Formula & Space group & System & Method & Result \\
\hline
lanthanum zinc titanate & R-3, #148 & -2% biaxial strain in the (0001) plane & DFT (PBEsol) & lattice constant a 5.493 Å; lattice constant c 13.57 Å; density 6.839 g/cm³; mean distance to the nearest neighbour 2.027 Å; shortest distance from Zn to its first shell of neighbours 2.045 Å; longest distance from Zn to its first shell of neighbours 2.045 Å \\
BaInAs & P63/mmc & - & PET-OMAD-S (machine-learned potential) & lowest optical phonon at the zone centre (negative if imaginary) -52.58 cm⁻¹ \\
Sr2BiNbO6 & P4/mmm, #123 & - & DFT (r2SCAN) & volume 15.2 Å³ per atom \\
NbO2 & Fm-3m & at 6 GPa & DFT (PBEsol) & density of states within about 0.2 eV of the Fermi level 1.107 states/eV per atom; mean Fermi velocity 2.012 10⁵ m/s \\